HSE gives pseudowollastonite-type strontium metasilicate a calculated E<sub>g</sub>^dir of 6.53 eV and a calculated band gap in the presence of spin-orbit coupling of 6.47 eV.
r²SCAN predicts that La<sub>2</sub>SiP (C2/m, monoclinic) has a crystal density of 4.78 g/cm³, a decomposition energy ΔE<sub>d</sub> (compound minus competing phases) of 112 meV/atom, an E<sub>coh</sub> of 5.18 eV per atom and a Fermi-level density of states of 0.37 per eV per atom.